An ordered monolayer of the amine C4H11N (R-NH2 → RNH2*, R = butyl) on bare ZrN(100) (3.18 molecules per nm², 1 per cell) was studied in rev-vdW-DF2 (remark: this kind of calculation missed its lab check), where its z_max(molecules) − z_max(uncoated surface), excluding H atoms equals 4.4 Å.